DFT results

Calculations on the band of the Si-N stretch of NH2 bonded to Si (2 modes per cell) at the reacting site after the step N-H* + Si(nPr)(OMe)3 → N-Si(nPr)(OMe)2* + MeOH on (0001) face of beta-Si$_3$N$_4$ carrying 6.0 NH$_2$ sites and 6.0 NH sites per nm² (1.5 nm² per periodic cell) with r2SCAN+rVV10 (remark: such values missed their lab check in r2SCAN+rVV10; the product may have lower forms) yield a mean harmonic wavenumber weighted by IR intensity of 843 1/cm and a harmonic freq. (deuterated, H → D) of 800 1/cm.
With r2SCAN on r2SCAN+rVV10 geometries, we obtain for an N atom (in C2H6N; bonded to 2 C, and to Hf of the surface) of the adsorbed product of the step Zr(NMe2)4 → Zr(NMe2)3* + NMe2* on clean monoclinic HfO$_2$($\bar{1}$11) surface (adsorption density 0.76 nm⁻²) (remark: the product may have lower forms) a Q$_{Bader}$ of N (ground state) of -1.27 e, a final-state Bader charge of N, including the core-hole charge of -1.19 e and a number of electrons gained by the adsorbate on core-hole formation from Bader analysis, which overestimates the charge transfer of 0.28.
With ωB97M-V//ωB97X-D3(BJ), we obtain for the gas-phase ion-pair formation e⁻ + CrO2(OH)(OiPr) → CrO2(OH)⁻ + OiPr⁺ (rearranged) + e⁻ (remark: not checked against measurements; the double hybrid and the other functionals disagree) a reaction threshold energy from thermochemistry at 0 K of 5.65 eV.
With r2SCAN+rVV10 on rescaled rev-vdW-DF2 geometries, we obtain for a substitutional Pd atom in the top layer of Rh(111) (remark: the same calculation in rev-vdW-DF2 missed its lab check on pure metals; the slab may have a lower magnetic state) an E$_{sub}$ (Pd replacing Rh, solid Pd and Rh as references) of -0.18 eV and an energy change on moving the impurity to this site from an equivalent site 4.3 Å below the surface of -0.50 eV.
With LAK on r2SCAN geometries, we obtain for an O atom (bonded to 4 Zn; 3.96 Å from the defect) at interstitial H (charge -1; as a hydroxyl; nearest metals Zn at 2.5 Å, In at 2.5 Å, Zn at 2.6 Å, In at 2.7 Å and Zn at 2.7 Å) in amorphous In-Zn oxide (In:Zn = 1:3) (remark: such values missed their lab check; a learned potential made the glass; it may ionize in a larger cell; metals trap two of the electrons, and in HSE06 such forms are almost never as stable as charge +1) a C_Q (e²qQ/h) of ¹⁷O of -2.00 MHz.
With transition-state theory with Eckart tunneling on ωB97M-V//ωB97X-D3(BJ), we obtain for the gas-phase protolysis Si(CH3)3(N(CH3)2) + CH3C(O)OH → Si(CH3)3(OC(CH3)(O)) + HN(CH3)2 (remark: this method missed its lab check on rates; overstated, as the saddle lies below the reactants) a log10(k$_∞$/cm³ molecule⁻¹ s⁻¹) at 100 °C of -18.2, a log10(k$_∞$/cm³ molecule⁻¹ s⁻¹) at 200 °C of -17.8, a log10(k$_∞$/cm³ molecule⁻¹ s⁻¹) at 300 °C of -17.5 and a log10(k$_∞$/cm³ molecule⁻¹ s⁻¹) at 400 °C of -17.3.
With HSE, we obtain for a N$_\text{O}$ center in hexagonal La$_2$O$_3$ (M$_{tot}$ = 1 μ_B at q = +2, M$_{tot}$ = 0 μ_B at q = +1) (remark: one charge is never the lowest (negative U); such energies were too low in their lab check) a vertical photoluminescence energy for electron capture at charge +2 of 1.93 eV and an E$_{abs}$ for electron photoemission to the conduction band from q = +1 (vertical) of 4.46 eV.
Calculations on a Zn atom (bonded to 4 O at 1.84 to 2.14 Å; 3.5 Å from the defect's centre; 1.6 Å into the amorphous InGaZnO4 from the interface) at an O vacancy with added H (charge +1; 0.1 Å into the amorphous SiO2 from the interface) in a stack of model 2 of the amorphous SiO$_2$/amorphous InGaZnO$_4$ heterostructure with HSE06 ΔSCF (remark: atoms' shifts narrowly missed their lab check; one small model of the interface; includes a wider rearrangement of the stack) yield a Zn 2p XPS peak shift toward higher binding energy from the average position inside the amorphous InGaZnO$_4$ before the defect is introduced of 0.86 eV.
With LAK with a full core hole on r2SCAN geometries, we obtain for an O atom (neighbours Ga at 1.86 Å (which has 4 O), Ga at 1.87 Å (4 O), Ga at 1.91 Å (4 O)) in gallium zinc oxide (amorphous, 2 Ga per 1 Zn) (quenched sample no. 7, free of defects, convolved with a 1 eV broadening function, energies calibrated on the observed peak of ZnO) (remark: such values missed their lab check; a learned potential made the glass) an oxygen K-edge photoabsorption onset (defined by σ reaching 0.25 Mb) of 532.95 eV, an O K-edge XAS centroid (528–548 eV) of 539.04 eV, an energy of the 1st of 2 peaks in the oxygen K-edge X-ray absorption spectrum of 535.2 eV and a hν at the 2nd of 2 O K-edge absorption maxima of 543.4 eV.
Calculations on an O atom (bonded to 3 Al at 1.76 to 1.84 Å; 4.5 Å from the defect's centre; 2.4 Å into the amorphous Al2O3 from the interface) at an O vacancy (charge +2; 4.3 Å into the amorphous Al2O3 from the interface) in a stack of Si(001) with an overlayer of Al$_2$O$_3$ with PBEsol ΔSCF on HSE06 geometries (remark: atoms' shifts narrowly missed their lab check; one small model of the interface; includes a wider rearrangement of the stack; an unsure alignment) yield an O 1s XPS peak shift toward higher binding energy from the average position inside the amorphous Al$_2$O$_3$ before the defect is introduced of 0.47 eV, an O 1s ΔBE (initial-state part, ref. mean BE inside a-Al$_2$O$_3$ without the defect) of 0.64 eV and a core-hole screening part of the oxygen 1s XPS peak shift from the mean position inside the defect-free amorphous Al$_2$O$_3$ layer of -0.17 eV.
With ωB97X-D3(BJ), we obtain for the gas-phase formation of CH$_3$Si(CH$_3$)$_2$PH$_2$ and CH$_4$ from Si(CH$_3$)$_4$ and PH$_3$ by protonolysis a length of the reacting Si–C bond in the first reactant of 1.88 angstrom, a Mayer's bond order for the reacting silicon-carbon bond in the first-listed reactant of 1.12, a Hirshfeld partial charge on the Si atom of the first reactant of 0.39 e, a length of the reacting H–P bond in the second reactant of 1.42 angstrom and a BO_Mayer(H–P) of the reacting bond in reactant 2 of 0.98.
Calculations on the reaction Co(iPr-dad)2* → Co(iPr-dad)* + iPr-dad* on Si-terminated CoSi2(111) precovered with 6.1 H per nm² (1.49 nm² cell, iPr-dad: 1,4-diisopropyl-1,4-diazabutadiene) with RPBE//rev-vdW-DF2 (remark: a structure isn't fully relaxed) yield a ΔE$_{TS}$ relative to the clean surface (gas-phase reference for both) of 1.52 eV.
With rev-vdW-DF2, we obtain for the reaction Hf(N(CH3)2)2(Cp)* → Hf(N(CH3)2)2* + (Cp)* on Si-terminated HfSi(210) (axes b < c < a) (remark: DFT didn't follow the whole path) a hafnium-carbon distance in the activated complex (bond being broken) of 3.34 angstrom, a magnitude of the TS imaginary frequency with the slab atoms held fixed of 67 1/cm, a net Bader charge of the adsorbate at the transition state of -0.33 e and a ΔE$_{ZPE}$‡ for the forward reaction of -0.11 eV.
Calculations on the monocation [Mo(C$_3$H$_2$O$_4$)(H$_2$O)$_4$]⁺ in water solution (octahedral, quartet, ligand bound by 2 carboxyl O; ligand, in any protonation state: malonate) with B3LYP-D4/C-PCM with no outer waters yield an O–H bond length for the most positively charged H of 0.973 angstrom, a ZPE correction of 405.0 kJ/mol and a number of atoms directly bonded to the molybdenum atom of 6.
With GGA-PBEsol, we obtain for the band of the torsion of OH bonded to Ga (mixed with the skeletal bend at Si bonded to four O; Ga-O stretch of O bonded to Ga and Si; 2 modes per cell) at the reacting site after the step O-H* + Si(OEt)4 → O-Si(OEt)3* + EtOH on amorphous InGaZnO$_4$ with a surface OH density of 6.9 nm⁻² (1.2 nm² per periodic cell) (remark: not checked against measurements; one small patch, and a learned potential made the glass; the product may have lower forms) an IR intensity per cell with the field normal to the surface of 5.1 km/mol.
With LDA on r2SCAN+rVV10 geometries, we obtain for a substrate-free Hf$_{0.5}$Zr$_{0.5}$O$_2$ film 6 cation layers thick, cut parallel to the (001) plane of the monoclinic P21/c crystal (alternating Hf/Zr layers, coverage of 4 H$_2$O per 27 Å² surface cell on each side) (remark: not checked against measurements; some molecules are loosely bound and turn easily; sensitive to the arrangement of H) a magnitude of the vacuum-level offset between the two faces of 0.16 eV.